Calculated properties

We ran SevenNet-l3i5 (machine-learned potential) on monoclinic Na₂LaBiS₄ (P2/m) and found that its lowest q = 0 optical phonon frequency ν_opt (minus sign if imaginary) is 38.79 cm⁻¹. We ran MVS on L12 FePd₃ and found that its computed energy band gap is 0.0 eV. When it is measured, the band gap is 0 eV (a metal, no gap). When NaFeS3 (R-3) (+2% biaxial strain in the (0001) plane, other dimensions held) is calculated with PET-MAD-S 1.6 (machine-learned potential) (remark: doubtful: it relaxed to a cell whose proportions differ from the given one's by over 8%), the ΔE vs. the undeformed cell is 6.009 meV atom⁻¹ and the mean in-plane normal stress in the tension-positive convention is 2.523 GPa. We ran DFT-LDA on orthorhombic MoRu₃ (Pmmn) and found that its average DOS within approximately ±0.2 eV of the Fermi level is 0.979 states/eV per atom.